| Compound | System | Theory | Result |
|---|---|---|---|
| gaseous Hf(NMe2)(OH)2 | name: (dimethylamido)dihydroxohafnium | ωB97M-V//ωB97X-D3(BJ) | Hf 5d weight in the hole orbital created by vertical ionization 54 %; Hf 6s weight in the hole orbital created by vertical ionization 40 %; fraction of the orbital vacated by vertical ionization not spanned by the occupied free-atom shells 5 %; rms radius of the hole orbital for vertical ionization 1.7 Å |
| gaseous HfFCl2 | name: dichlorofluorohafnium | ωB97M-V//ωB97X-D3(BJ) | Hf 5d weight in the hole orbital created by vertical ionization 58 %; Hf 6s weight in the hole orbital created by vertical ionization 34 %; fraction of the orbital vacated by vertical ionization not spanned by the occupied free-atom shells 7 %; rms radius of the hole orbital for vertical ionization 1.6 Å |
| gaseous Hf(MeCp)Me(OMe) | name: methoxo(methyl)(methylcyclopentadienyl)hafnium | ωB97M-V//ωB97X-D3(BJ) | Hf 5d weight in the hole orbital created by vertical ionization 65 %; Hf 6s weight in the hole orbital created by vertical ionization 24 %; C 2p weight in the hole orbital created by vertical ionization 6 %; fraction of the orbital vacated by vertical ionization not spanned by the occupied free-atom shells 5 %; rms radius of the hole orbital for vertical ionization 1.7 Å |
| gaseous Hf(NH2)(NMe2)2 | name: amidobis(dimethylamido)hafnium | ωB97M-V//ωB97X-D3(BJ) | Hf 5d weight in the hole orbital created by vertical ionization 59 %; Hf 6s weight in the hole orbital created by vertical ionization 35 %; rms radius of the hole orbital for vertical ionization 1.8 Å |
| gaseous HfClBr2 | name: dibromochlorohafnium | ωB97M-V//ωB97X-D3(BJ) | Hf 5d weight in the hole orbital created by vertical ionization 64 %; Hf 6s weight in the hole orbital created by vertical ionization 28 %; fraction of the orbital vacated by vertical ionization not spanned by the occupied free-atom shells 8 %; rms radius of the hole orbital for vertical ionization 1.6 Å |
| gaseous HfH3 | name: hafnium trihydride | ωB97M-V//ωB97X-D3(BJ) | Hf 5d weight in the hole orbital created by vertical ionization 70 %; Hf 6s weight in the hole orbital created by vertical ionization 22 %; fraction of the orbital vacated by vertical ionization not spanned by the occupied free-atom shells 8 %; rms radius of the hole orbital for vertical ionization 1.5 Å |